Within r2SCAN, Ta on Al's site in InAl3P4 (space group P-43m) (an ordered alloy) is found to have a Bader charge of the Ta atom (defect charge +2) of 1.76 e, a Bader charge of the Ta atom (defect charge +1) of 1.61 e and a Bader charge of the Ta atom (defect charge 0) of 1.42 e.